Simulation summary

a shorted capacitor of tetragonal (P4mm) BaTiO3 (001) between RuO2-ended SrRuO3(001) electrodes, 17 cation planes thick, ending in BaO, cubic perovskite SrRuO3 strained to fit the film, abrupt single-domain model, with Ca in place of all the outermost cations at its top interface, at the top electrode | spin-polarized r2SCAN+rVV10 on geometries relaxed without spin (remark: the same calculation in r2SCAN+rVV10 missed its lab check; sensitive to spin; a band edge is near the Fermi level in r2SCAN+rVV10, so carriers may spill into the film; includes any change in the interface's bonding) | electron barrier change ΔΦn upon polarization switching (away from the electrode minus toward it): 0.73 eV
amorphous In-Ga-Zn oxide (In:Ga:Zn = 1:2:1), O atom (bonded to 2 In and 1 Ga; 3.74 Å from the defect) at an O vacancy (charge 0; the missing O was bonded to 1 In and 2 Ga; nearest metals Ga at 1.4 Å, In at 1.7 Å, Ga at 2.9 Å, Zn at 3.3 Å and Ga at 3.4 Å) | r2SCAN (remark: not checked against measurements; a learned potential made the glass; with the core hole its sign may differ) | initial-state O 1s core-level shift (CLS) from the mean O binding energy in the defect-free film: -0.29 eV | initial-state ΔBE(O 1s) vs. the same atom without the defect: -0.23 eV
Si(100)-(2×1), with one Br on each dimer atom, one impact of a neutral 25 eV Ar atom, incident along the normal, on a line that passes 0.93 Å from Br 2.1 Å above the top and 0.70 Å from Si at the top, slab at 0 K, depths below the host's highest atom, negative above it | r2SCAN molecular dynamics (remark: one trajectory, not a mean) | rise in potential energy 38.5 fs into the simulation: 2.77 eV | rise in potential energy 47.4 fs into the simulation: 2.21 eV | rise in potential energy 69.7 fs into the simulation: 10.49 eV | rise in potential energy 97.2 fs into the simulation: 6.51 eV | rise in potential energy 117.9 fs into the simulation: 10.00 eV | rise in potential energy 159.9 fs into the simulation: 12.81 eV
the reaction MoOCl4* → MoOCl3* + Cl* on Si-terminated Mo3Si(110) | RPBE//rev-vdW-DF2 (remark: this method puts whole depositions too far uphill) | energy of reaction with all species adsorbed separately: -0.20 eV
W(110), with half a layer of O in threefold hollows (2×1), etch step *W + *OH + HCl(g) → *W-Cl + H2O(g) (HCl turning OH into H2O; once the site has reacted with 1 HCl), surface unit cell of 1.13 nm² | r2SCAN+rVV10 | tungsten-chlorine distance in the transition-state geometry, for the bond that forms: 3.51 Å | oxygen-hydrogen distance in the transition-state geometry, for the bond that forms: 1.71 Å | interatomic Cl-H distance in the activated complex (bond cleaved by the reaction): 1.34 Å | length of the shortest of 3 scissile O-W bonds in the transition-state geometry: 2.18 Å | O–W separation at the saddle point (longest of 3 bonds broken in the reaction): 3.13 Å | minimum possible magnitude of the TS imaginary frequency: 30 cm^-1
an isolated pair of neutral B and Ta atoms, lowest electronic state found, spin-unrestricted | scalar-relativistic MP2 (remark: unlike r2SCAN's) | net number of unpaired electrons at 0.25 Å: 2 | net number of unpaired electrons at 0.35 Å: 2 | net number of unpaired electrons at 0.7 Å: 2 | net number of unpaired electrons at 0.8 Å: 2 | net number of unpaired electrons at 1.8 Å: 2
solid Ni(C7H14NS2)2 (C7H14NS2 has SMILES CCCN(CCC)C(=S)[S-]), molecular crystal in P-1 with Z = 2 in the primitive cell, ordered approximant of a disordered structure | PBE0-D4//rev-vdW-DF2 (remark: the same calculation in rev-vdW-DF2 missed its lab check on differences between like compounds) | electronic energy change on sublimation (no vibrational terms): 165.3 kJ/mol | Δ_subH at 298 K: 162.0 kJ/mol | van der Waals (D4) contribution to the static-lattice sublimation energy: 177.9 kJ/mol
gas-phase reaction ZnMe(CF3) → Zn(CF3) + Me | ωB97M(2)//PBE0-D3(BJ) (remark: the same calculation in ωB97M-V missed its lab check) | bond dissociation enthalpy at 298 K: 319.1 kJ/mol
gas-phase dissociative ionization e⁻ + ZrPhCl3 → ZrPhCl2⁺ (rearranged) + Cl + 2 e⁻ | r2SCAN-D4//ωB97X-D3(BJ) (remark: not checked against measurements) | thermochemical threshold at 0 K: 11.73 eV
Pca2₁ Hf₀.₂₅Zr₀.₇₅O₂ with an uncompensated oxygen-vacancy concentration of 1.56% of the O sublattice, zero stress, one Zr₂₄Hf₈O₆₃ SQS supercell, coherent switching, oxygen moving across the cation planes, Pbcm pathway | r2SCAN+rVV10 (remark: this method missed its lab check; real films switch at far lower fields) | intrinsic coercive field for forward switching, from the steepest slope of the energy path: 14.0 MV/cm | intrinsic coercive field from the maximum slope of the switching path, backward: 14.0 MV/cm
SiH₂I₂ + HI → SiHI₃ + H₂ TS (protolysis, gas phase), S = 0 pathway | ωB97X-D3(BJ) | breaking Si–H bond length: 1.68 Å | Mayer bond order of the breaking Si–H bond: 0.41 | breaking H–I bond length: 2.08 Å | Mayer bond order of the breaking H–I bond: 0.26 | r(Si–I) for the bond being formed: 2.83 Å | MBO(Si···I) for the bond being formed: 0.66
Sn-alloyed polar Pca2₁ ZrO₂ with Sn on 18.8% of cation sites, mechanically free, single SQS configuration Zr₂₆Sn₆O₆₄, uniform polarization flip, spacer layers turn polar and polar layers turn into spacers | r2SCAN+rVV10 (remark: not checked against measurements) | polarization reversal barrier: 35.3 meV per formula unit | energy offset of the reversed-polarization state from the starting state, without dopant migration: -4.8 meV per formula unit | Ps = ΔP/2 along the c axis: 43.0 μC/cm2
reaction RuCp2* → Ru(cyclo[CCHCHCHCH])(Cp)* + H* on Ru(10-11) | RPBE//rev-vdW-DF2 | energy of the activated complex relative to the reactant in the gas phase: 0.81 eV
amorphous gallium zinc oxide (1:5 Ga:Zn) with one O replaced by F, avg. over sites | HSE06 (relaxed in HSE06) (remark: a learned potential made the glass; not checked against measurements; some of its traps are shallow in r2SCAN, and may ionise in a larger cell) | trap depth Ec − Et (+/-): -0.34 eV
CO substituting for Te in freestanding monolayer 2H-MoTe₂ | r2SCAN+rVV10 (remark: a lower bound, as the guest's own compounds aren't counted; not checked against measurements) | formation energy for q = 0, Mo-rich, with μ_C set by graphite and μ_O by O₂ gas: -0.14 eV | formation energy for q = 0, Te-rich, with μ_C set by graphite and μ_O by O₂ gas: 0.19 eV
OsSi (space group Pm-3m), Os-Si divacancy | PBEsol (remark: not checked against measurements) | E_bind for Si vacancy and Os vacancy (energy released on pairing): -0.14 eV